Calculated properties

| crystal | space group | case | functional | remark | result |
|---|---|---|---|---|---|
| cubic InP | F-43m | S on P's site at the In core of the 30° Shockley partial, Burgers vector 1/6⟨112⟩, line along ⟨110⟩, glide plane (111), core structure: glide set, with its core atoms paired along the line, one defect per 16.7 Å of line | HSE06 on r²SCAN geometries | not checked against measurements | most stable charge state (at the core, Fermi level 65% of the way up the gap) 1 e; most stable charge state (in the bulk, Fermi level 65% of the way up the gap) 1 e |
| hexagonal SiC | P6_3mc | C vacancy at the Si core of the basal 90° Shockley partial, 4H polytype, Burgers vector 1/3⟨1-100⟩, line along ⟨11-20⟩, glide plane (0001), core structure: glide set, with the single-period reconstruction, one defect per 12.3 Å of line | HSE06 on r²SCAN geometries | not checked against measurements | most stable charge state (at the core, Fermi level at mid-gap) 0.00 e; most stable charge state (in the bulk, Fermi level at mid-gap) 2 e; transition level above the bulk valence band (+2/+1, at the core) 1.06 eV; transition level above the bulk valence band (+1/0, at the core) 1.16 eV; transition level above the bulk valence band (0/-1, at the core) 2.29 eV; transition level above the bulk valence band (+2/+1, in the bulk) 1.67 eV |
| cubic GaAs | F-43m | Ni on Ga's site at the As core of the Frank partial of vacancy type, Burgers vector 1/3⟨111⟩, line along ⟨110⟩, fault plane (111), lowest core structure found, one defect per 16.0 Å of line | HSE06 on r²SCAN geometries | not checked against measurements | most stable charge state (at the core, Fermi level at mid-gap) -1 e; most stable charge state (in the bulk, Fermi level at mid-gap) -1 e; transition level above the bulk valence band (0/-1, in the bulk) 0.11 eV; transition level above the bulk valence band (-1/-2, in the bulk) 1.26 eV |